First-principles data

Calculations on a (100)-oriented Cs2SnBrI3 surface (Immm) (thickness t = 8.6 Å) with HSE06 hybrid DFT yield a conduction band minimum below the vacuum level of 3.02 eV.